DFT results

crystal; symmetry; system; theory; result; measured
orthorhombic TlIn3SbBi3; Amm2; zinc at the indium position (4-fold site), 8.33% Zn; DFT-PBE; "cell length a 4.959 Å; lattice parameter b 9.961 Å; lattice parameter c 9.903 Å; mean distance between the dopant and its 4 nearest neighbours 2.956 Å; change in cell volume per atom -1.157 %"; -
In3Ga3As5Sb; P3m1; P substituting for As (site 1 of 5), 1 in 20; DFT-r2SCAN; "cell length a 4.210 Å; lattice parameter c 20.77 Å; mean distance between the dopant and its 4 nearest neighbours 2.505 Å; change in cell volume per atom -0.448 %"; -
InAl3Ga2N6; Cm; -; DFT-PBEsol; "cell length a 16.68 Å; lattice parameter b 3.193 Å; lattice parameter c 5.194 Å"; -
tetragonal VTaC2; I41/amd; -; DFT-PBEsol; "cell length a 4.316 Å; lattice parameter c 8.581 Å"; -
monoclinic Si5C3Ge2; Cm; bismuth at the silicon position (site 5 of 5), 1 in 15; DFT-r2SCAN; "cell length a 12.19 Å; lattice parameter b 3.150 Å; lattice parameter c 8.760 Å; mean shortest interatomic distance from the doping site 2.385 Å; change in cell volume per atom 2.519 %"; -
orthorhombic SrRuO3; Imma; calcium at the strontium position, 1 in 6; DFT-PBEsol; "cell length a 5.483 Å; lattice parameter b 7.745 Å; lattice parameter c 5.559 Å; mean distance between the dopant and its 5 nearest neighbours 2.385 Å; change in cell volume per atom -0.871 %"; -
orthorhombic ordered Hf0.25Zr0.25Ti0.5O2; Pmm2; niobium at the titanium position (site 1 of 2), 1 in 4; DFT-PBE; "cell length a 3.933 Å; lattice parameter b 3.957 Å; lattice parameter c 10.23 Å; mean distance between the dopant and its 6 nearest neighbours 2.015 Å; change in cell volume per atom 1.612 %"; -
HfO2; P21212; N substituting for O (site 3 of 3), 12.5% N; DFT-PBEsol; "cell length a 5.124 Å; lattice parameter b 5.124 Å; lattice parameter c 4.918 Å; mean distance between the dopant and its 3 nearest neighbours 2.166 Å; change in cell volume per atom 1.342 %"; -
tetragonal ZrGeSb; P4/nmm; -; DFT-PBEsol; "cell length a 3.782 Å; lattice parameter c 8.595 Å"; -
InVC2; Cm; Hf substituting for In, under +1.5% of biaxial strain in the (11-20) plane (on the ordered crystal's own axes), 11.1% Hf; DFT-PBEsol; "cell length a 5.984 Å; lattice parameter b 3.344 Å; lattice parameter c 5.863 Å; mean distance between the dopant and its 4 nearest neighbours 2.155 Å; change in cell volume per atom -0.403 %"; -
tetragonal KCu4S3; P4/mmm; phosphorus at the sulfur position (8-fold site), 1 in 12; DFT-PBEsol; "cell length a 3.836 Å; lattice parameter c 9.048 Å; mean distance between the dopant and its 8 nearest neighbours 2.317 Å; change in cell volume per atom 0.472 %"; -
2H-PbI2; P-3m1; Sb substituting for Pb, under -0.75% of biaxial strain in the (0001) plane, 1 in 9; PBE+D3(BJ); "cell length a 4.524 Å; lattice parameter c 6.961 Å; mean distance between the dopant and its 6 nearest neighbours 3.126 Å; change in cell volume per atom -0.941 %"; -
orthorhombic NbW2MoS8; Pmm2; -; r2SCAN+D3(BJ); "cell length a 3.212 Å; lattice parameter b 12.23 Å; lattice parameter c 5.572 Å"; -
orthorhombic Ca2Sn; -; strontium at the calcium position (4-fold site), 1 in 16; DFT-PBE; "cell length a 7.698 Å; lattice parameter b 5.194 Å; lattice parameter c 9.667 Å; mean distance between the dopant and its 4 nearest neighbours 3.281 Å; change in cell volume per atom 0.491 %"; -
trigonal WMo2; P-3m1; chromium at the tungsten position, 25% Cr; DFT-r2SCAN; "cell length a 4.434 Å; lattice parameter c 2.722 Å; mean distance between the dopant and its 8 nearest neighbours 2.701 Å; change in cell volume per atom -2.217 %"; -
PtS2; P-3m1; -; PBE+D3(BJ); "cell length a 3.583 Å; lattice parameter c 4.652 Å; crystal density 8.320 g/cm^3; average nearest-neighbour interatomic distance 2.396 Å; average spacing between adjacent layers 4.652 Å"; a = 3.543, c = 5.039 Å (Cd(OH)2 type, 293 K, X-ray powder diffraction), density 7.66 g/cm³ (298 K)